Calculated properties

Crystal, Symmetry, System, Theory, Surface energy γ [J/m^2]
calcium tantalum oxide Ca5Ta4O15, "P-3c1, No. 165", (0001)-oriented surface, r²SCAN, 0.94